Simulation summary

We ran RPBE on PBEsol geometries on substitutional Mg (Ir site) at the 1/2⟨110⟩ dislocation of 60° character in Ir in Fm-3m, cubic (b = 1/2⟨110⟩, ξ ∥ ⟨110⟩, (111) glide plane, defect repeated periodically every 8.1 Å along the line) (remark: the same calculation in r2SCAN missed its lab check in other metals) and found that its defect–dislocation binding energy, positive for attraction is 0.69 eV.
We ran r2SCAN on PBEsol geometries on substitutional Ni (Rh site) at the 1/2⟨110⟩ dislocation of 60° character in Rh in Fm-3m, cubic (b = 1/2⟨110⟩, ξ ∥ ⟨110⟩, (111) glide plane, defect repeated periodically every 8.0 Å along the line) (remark: this method missed its lab check in other metals; relaxed with another moment than this method's) and found that its defect–dislocation binding energy, positive for attraction is 0.37 eV.
We ran r²SCAN on phosphorus on the nitrogen sublattice at a threading mixed dislocation with b = 1/3⟨11-23⟩ in GaN in P63mc, hexagonal (b = (1/3)⟨11-23⟩, u = [0001], gliding on (1-100), lowest-energy core of those found, linear defect density 1/(10.4 Å)) (remark: this method missed its lab check in Si; the core shifts or is rebuilt, so it depends on the defects' spacing; may not be converged with the cell's size) and found that its defect–dislocation interaction energy at defect charge q = 0, with attraction counted as positive is 3.04 eV and its defect–dislocation interaction energy at defect charge q = +1, with attraction counted as positive is 3.93 eV.
We ran RPBE on PBEsol geometries on Mo-site V impurity at the mixed dislocation (b = 1/2⟨111⟩, character angle 71°) in Mo in Im-3m, cubic (b = 1/2⟨111⟩, ξ ∥ ⟨111⟩, (110) glide plane, defect repeated periodically every 8.1 Å along the line) (remark: the same calculation in r2SCAN missed its lab check in other metals) and found that its defect–dislocation binding energy, positive for attraction is 0.27 eV.
We ran r²SCAN on S dopant on the C sublattice at the Si core of the 30° Shockley partial on the basal plane in SiC in P63mc, hexagonal (4H polytype, Burgers vector 1/3⟨1-100⟩, line along ⟨11-20⟩, glide plane (0001), core structure: glide set, with its core atoms paired along the line, one defect per 12.3 Å of line) (remark: this method missed its lab check in Si) and found that its defect–dislocation interaction energy at defect charge q = +2, with attraction counted as positive is 0.83 eV, its defect–dislocation interaction energy at defect charge q = +1, with attraction counted as positive is 0.98 eV and its defect–dislocation interaction energy at defect charge q = 0, with attraction counted as positive is 1.03 eV.
When Fe interstitial at the Lomer dislocation in Si in Fd-3m, cubic (Burgers vector 1/2⟨110⟩, line along ⟨110⟩, glide plane (001), core structure: 5/7 ring, one defect per 15.4 Å of line) is calculated with HSE06 on r2SCAN geometries (remark: the same calculation in r2SCAN missed its lab check; the crystal between the cell's cores is strongly sheared), the defect–dislocation interaction energy at defect charge q = +1, with attraction counted as positive is 0.20 eV and the defect–dislocation interaction energy at defect charge q = 0, with attraction counted as positive is 0.16 eV.
We ran r2SCAN on PBEsol geometries on Zr on W's site at the 1/2⟨111⟩ edge dislocation in W in Im-3m (Burgers vector 1/2⟨111⟩, line along ⟨112⟩, glide plane (110), one defect per 7.7 Å of line) (remark: this method missed its lab check) and found that its defect–dislocation binding energy, positive for attraction is 1.40 eV.
We ran HSE06 on r2SCAN geometries on interstitial Cu at the Ga core of the 30° Shockley partial in GaAs in F-43m (Burgers vector 1/6⟨112⟩, line along ⟨110⟩, glide plane (111), core structure: glide set, with its core atoms paired along the line, one defect per 16.0 Å of line) (remark: the same calculation in r2SCAN missed its lab check in Si; includes the potential of a charged line, which depends on the cell) and found that its dislocation binding energy for a Fermi level 0.42 eV above the valence band maximum, positive if attractive is 0.66 eV and its dislocation binding energy for a Fermi level 1.27 eV above the valence band maximum, positive if attractive is 0.66 eV.
When 1/2⟨110⟩ edge dislocation with an C interstitial in Cu in Fm-3m, cubic (b = 1/2⟨110⟩, ξ ∥ ⟨112⟩, (111) glide plane, defect repeated periodically every 8.7 Å along the line) is calculated with RPBE on PBEsol geometries (remark: the same calculation in r2SCAN missed its lab check), the defect–dislocation binding energy, positive for attraction is 0.31 eV.
When H interstitial at a prismatic ⟨a⟩ edge dislocation in Ru in P63/mmc, hexagonal (dislocation with 1/3⟨11-20⟩ Burgers vector on the (1-100) slip plane, line sense along [0001], supercell length 8.5 Å per defect along the line) is calculated with RPBE on PBEsol geometries (remark: the same calculation in r2SCAN missed its lab check in other metals), the defect–dislocation binding energy, positive for attraction is 0.36 eV.
When the Al vacancy at the threading screw (c-type) dislocation in AlN in P63mc (Burgers vector [0001], line along [0001], lowest core structure found, one defect per 10.0 Å of line) is calculated with HSE06 on r2SCAN geometries (remark: the same calculation in r2SCAN missed its lab check in Si; the core shifts or is rebuilt, so it depends on the defects' spacing), the dislocation binding energy for a Fermi level 1.8 eV above the valence band maximum, positive if attractive is 9.05 eV and the dislocation binding energy for a Fermi level 3.94 eV above the valence band maximum, positive if attractive is 4.34 eV.
We ran HSE06 on r2SCAN geometries on substitutional Sb on the Ge site at the 30° Shockley partial dislocation in Ge in Fd-3m, cubic (Burgers vector 1/6⟨112⟩, line along ⟨110⟩, glide plane (111), core structure: glide set, with its core atoms paired along the line, one defect per 16.1 Å of line) (remark: the same calculation in r2SCAN missed its lab check in Si; an electronic state is unsure) and found that its defect–dislocation interaction energy at defect charge q = +1, with attraction counted as positive is 0.17 eV.
We ran r2SCAN on PBEsol geometries on Al-site Rh impurity at the edge dislocation (b = 1/2⟨110⟩) in Al in Fm-3m, cubic (b = 1/2⟨110⟩, ξ ∥ ⟨112⟩, (111) glide plane, defect repeated periodically every 9.8 Å along the line) (remark: this method missed its lab check) and found that its defect–dislocation binding energy, positive for attraction is 0.24 eV.